compound	symmetry	case	method	electron affinity [eV]
Pb4SnSe2Te3	Imm2	(100) surface, 8.9 Å film	optB88-vdW	3.9